First-principles data

When Ag₃Lu₂Y in P4/mmm is calculated with SevenNet-l3i5 (machine-learned potential) (remark: without LO-TO splitting), the maximum zone-center phonon frequency (no LO-TO splitting) is 116 cm-1.

When MoBiN₃ in Ama2 (uniaxial strain ε = -2% along [100]) is calculated with HSE06 hybrid DFT, the average volume per atom is 15.4 Å^3/atom.

When C₁₆H₈F₄I₂N₂O₂ in P1̄ is calculated with r²SCAN+D3(BJ), the hole effective mass (harmonic mean over directions) is 1.651 m₀.

We ran MS2 on Co₂RuTiSi₅ in P3m1 and found that its electronic DOS in a window of about ±0.2 eV centered on the Fermi energy is 0.275 states/eV per atom.

We ran PET-OMAD-S (machine-learned potential) on SnCaSb₂ in I4̄2d and found that its lowest ω_opt(Γ) (< 0 if imaginary) is 42.93 cm-1.

When TaAuS₃ in Cmcm is calculated with HSE06 hybrid DFT (remark: doubtful), the calculated bandgap energy is 0.36 eV.

When GaCd₃In₄Zr₈ in I4/mmm (uniaxial strain ε = -1.5% along [001]) is calculated with PET-OMAD-S (machine-learned potential), the average volume per atom is 20.5 Å^3/atom.

We ran rev-vdW-DF2 on P₂Se in P3̄m1 and found that its average volume per atom is 19.4 Å^3/atom.